First-principles data

With B2GP-PLYP-D3(BJ)//ωB97X-D3(BJ), we obtain for the dipolar dissociation (DD) channel e⁻ + Al(SiCl3)Cl2 → [SiCl3]⁻ + [AlCl2]⁺ + e⁻ (gas phase) (remark: not checked against measurements) a thermochemical threshold energy at 0 K of 7.95 eV. With PBEsol, we obtain for the F_{P} defect in cubic InP (space group F-43m) (relaxed off-site F configuration, +2 charge state) a distance from F to In (the 2 nearest In among the neighbors of F and of its starting site) of 2.26 Å and a distance from F to In (the 3rd to 4th nearest In among the neighbors of F and of its starting site) of 3.46 Å. With HSE06 on r²SCAN geometries, we obtain for an O atom (bonded to 2 In, 1 Ga and 1 Zn; to 1 Ga and 2 Zn without the defect; 3.49 Å from the defect) at an O vacancy (charge 0; the missing O was bonded to 1 In, 1 Ga and 2 Zn; nearest metals Ga at 1.7 Å, In at 1.9 Å, Zn at 2.0 Å, Zn at 2.6 Å and Ga at 2.8 Å) in amorphous indium gallium zinc oxide with an atomic ratio of In:Ga:Zn = 2:1:3 (remark: such values missed their lab check; a learned potential made the glass; it may ionize in a larger cell) a quadrupole coupling C_Q of ¹⁷O of -2.52 MHz. Calculations on the formation of [Cd(C6H5O7)(H2O)5]⁻ from [Cd(H2O)7]²⁺ and C6H5O7³⁻ with release of 2 H2O in aqueous solution (ligand, in any protonation state: citrate) with r²SCAN-D4/SMD//B3LYP-D4 with no outer waters (remark: the same calculation in ωB97M-V/SMD missed its lab check; the method's mean absolute error on like measurements is 8.8 log units) yield a log10 of the binding constant at 25 °C of 16.4. Calculations on the gas-phase ion-pair formation e⁻ + GeMeBr2 → GeMeBr⁺ + Br⁻ + e⁻ with CCSD(T)//ωB97X-D3(BJ) (remark: not checked against measurements) yield a thermochemical threshold energy at 0 K of 7.45 eV. With r²SCAN ΔSCF on r²SCAN+rVV10 geometries, we obtain for an F atom (bonded to 2 Mo of the surface; F-surface Mo 2.08 to 2.20 Å) of reacted NF3 (split into N (on Mo) and 3 × F (on Mo)) on 0.5 ML O(3-fold hollow)/Mo(110)-(2×1) (adsorbate coverage of 0.89 per nm²) (remark: its lab check passed, but had no case like this; other products may be lower) a core-level F 1s binding energy (from the Fermi level, calibrated to one measured line) of 683.45 eV. Calculations on the band of the antisymmetric Ge-H stretch of GeH3 bonded to Ge (2 modes per cell) at the reacting site after the step GeH4(g) → GeH3* + H* (at the two atoms of one dimer (bare Ge and bare Ge)) on otherwise H-covered Si(001)-2×1 (2.4 nm² cell) with r²SCAN+rVV10 (remark: the product may have lower forms) yield a harmonic wavenumber of the band's lowest mode of 2136 cm-1 and a harmonic wavenumber of the band's highest mode of 2143 cm-1. Calculations on a nearest-neighbor Mg_{Hf}–H_{i} pair in monoclinic HfO2 (space group P2_1/c) (lowest-energy configuration for each charge state) with r²SCAN (remark: the pair may not be bound; not checked against measurements) yield a lowest principal value of the elastic dipole (positive if it expands the crystal) (charge -3, Fermi level at the valence band top) of -1.4 eV, a middle principal value of the elastic dipole (positive if it expands the crystal) (charge -3, Fermi level at the valence band top) of 5.1 eV and a highest principal value of the elastic dipole (positive if it expands the crystal) (charge -3, Fermi level at the valence band top) of 18.9 eV. With r²SCAN+rVV10//rev-vdW-DF2, we obtain for loss of a C atom from CCC* to the Al/Ir-terminated IrAl(110) surface, leaving C2* + C* (remark: not checked against measurements) a reaction energy (each species adsorbed separately) of -0.34 eV. Calculations on SiCl2I2(ads) on NiSi2(111) with Si termination with r²SCAN+rVV10//rev-vdW-DF2 (remark: the same calculation in rev-vdW-DF2 missed its lab check) yield an adsorption energy (negative if bound) of -0.61 eV and a formation energy (against HCl(g), SiH4(g), HI(g) and H2(g)) of -3.59 eV. With LDA, we obtain for Al-substituted polar orthorhombic HfO2 with Al on 6.25% of cation sites and 1.56% of the O sites vacant to compensate it ((001) film with εxx = εyy = -1% in the film plane, one quasirandom Hf30Al2O63 supercell, monodomain, index 1 for the long axis, index 3 for the polarization direction relative to fluorite) (remark: not checked against measurements) a piezoelectric constant d33,f of a clamped film (along its normal) of -1.82 pm/V. Calculations on antipolar ZrO2 (orthorhombic, Pbca, No. 61) with cation-site occupancies of 3.12% Gd and 3.12% Sc and a compensating O-site vacancy fraction of 1.56% (fully relaxed, single Zr30GdScO63 SQS) with PBEsol (remark: not checked against measurements) yield an energy relative to the polar Pca21 phase of -6.4 meV per formula unit. With ωB97X-D3(BJ), we obtain for the exit-channel complex of the gas-phase NbBr5 + Zn(C2H5)2 → Nb(C2H5)Br4 + Zn(C2H5)Br ligand exchange (in the singlet electronic state) a Zn-Br distance (bond that the reaction forms) of 2.44 Å and a Zn-Br Mayer bond order (bond that the reaction forms) of 0.54. Calculations on the gas-phase reaction Co(acac)2 → Co(CH3C(O)CHCO)(acac) + CH3 (acac: acetylacetonate) with RPBE//PBE0-D3(BJ) (remark: not checked against measurements; a ground state's spin is unsure) yield a reaction enthalpy at 298 K of 245.2 kJ/mol. Calculations on a surface O atom (bonded to Si, and to La of the adsorbate; level with the adsorbate-free surface's top heavy atom) beside the adsorbed product of the step La-O-H* + HfCl4 → La-O-HfCl3* + HCl (earlier: LaCp3 binds at O-H and loses Cp as CpH, then H2O replaces the grafted group's Cp with OH, releasing CpH (twice)) on α-cristobalite SiO2(101) with 4.9 single silanols per nm² (coverage 0.61 per nm²) with HSE06 ΔSCF on r²SCAN+rVV10 geometries (remark: its lab check passed, but had no case like this; the product may have lower forms) yield a core-level O 1s binding energy (from the vacuum level of the adsorbate-free surface, calibrated to one measured line) of 535.87 eV and a core-level O 1s binding-energy shift (relative to the substrate's own line) of -2.08 eV. Calculations on a vacancy of O next to a vacancy of Zr in ZrSiO4 (space group I41/amd) (in its lowest form at each charge) with DD-r²SCAN (remark: not checked against measurements) yield a lowest principal value of the elastic dipole (positive if it expands the crystal) (charge 0) of -5.4 eV, a middle principal value of the elastic dipole (positive if it expands the crystal) (charge 0) of 9.7 eV and a highest principal value of the elastic dipole (positive if it expands the crystal) (charge 0) of 21.8 eV. With HISS, we obtain for a peroxide defect formed by hole self-trapping (charge state +2) in a-Ga2O3 (localized within a few Å of an O site at the valence band maximum, originally coordinated by three Ga at 1.80, 1.87 and 2.13 Å) (remark: a learned potential made the glass; not checked against measurements, and a related check on crystals missed; one site in one model) a transition level below conduction band (+2/0) of 3.17 eV and a transition level above valence band (+2/0) of 1.54 eV. Calculations on the production of OH⁻ plus GeF3 by dissociative attachment of a free electron to vapor-phase GeF3(OH) with B2GP-PLYP-D3(BJ)//ωB97X-D3(BJ) (remark: not checked against measurements) yield a thermochemical threshold energy at 0 K of 2.69 eV. With HISS + transition-state theory with r²SCAN prefactors, we obtain for hydrogen interstitial defect in amorphous In-Ga-Zn oxide of metal composition In:Ga:Zn = 1:1:4 (number of atoms: 156, sample index: 3) (remark: a learned potential made the glass; the activation energy is too high, to judge by measurements) an activation energy of the defect's diffusivity (charge +1, 100 to 400 °C) of 1.21 eV and a log10 of the diffusivity's Arrhenius prefactor in cm²/s (charge +1, 100 to 400 °C) of -1.7. With RPBE//rev-vdW-DF2, we obtain for the Al(C2H5)2F* fragmentation step giving Al(C2H5)F* + C2H5* on a CoAl(110) slab with an Al/Co mixed termination (remark: this method puts whole depositions too far uphill) a reaction energy (each species adsorbed separately) of -0.39 eV. With r²SCAN+rVV10, we obtain for Ruddlesden-Popper-type Sr4Ti3O10 ((001) film, +0.5% epitaxial strain, I4/mmm structure) (remark: not checked against measurements) a mean bond length of Sr of 2.710 Å, a shortest bond of Sr of 2.470 Å, an effective coordination number of Sr of 10.3, a largest displacement of Sr from its ideal site of 0.02 Å, a mean bond length of Ti of 1.955 Å and a shortest bond of Ti of 1.939 Å. With LAK + Boltzmann transport, we obtain for hcp Ru(0001) with 7.9 H atoms per nm², deposited at random and annealed (mean of 2 samples, 101 Å² surface cell) (remark: the same calculation in r2SCAN missed its lab check) a diffuseness 1 - p of electron scattering (share of drift momentum lost, 0 if specular) of 0.277 and an added resistivity times thickness per surface of a thick film of 1.98 μΩ cm nm. Calculations on an O atom (bonded to 2 In, 1 Ga and 1 Zn; 3.82 Å from the defect) at interstitial H (charge +1; as a hydroxyl; nearest metals Zn at 2.6 Å, In at 2.6 Å, In at 2.7 Å, Ga at 3.3 Å and Ga at 3.6 Å) in reduced-density amorphous InGaZnO4 (ρ = 4.75 g cm⁻³) with r²SCAN (remark: such values missed their lab check; a learned potential made the glass; includes a lasting rearrangement of the glass; the sign means little, as η is near 1) yield a quadrupole coupling C_Q of ¹⁷O of -2.74 MHz and a field-gradient asymmetry η of 0.91. Calculations on the band of the antisymmetric C-H stretch of CH3 bonded to Si (4 modes per cell) at the reacting site after the step N-H* + SiMe3Cl → N-SiMe2Cl* + CH4 on β-Si3N4(0001) with 6.0 NH2 and 6.0 NH per nm² (1.5 nm² cell) with HSE06-D3(BJ) (remark: not checked against measurements; the product may have lower forms) yield an infrared intensity (per cell, field normal to the surface) of 5.6 km/mol.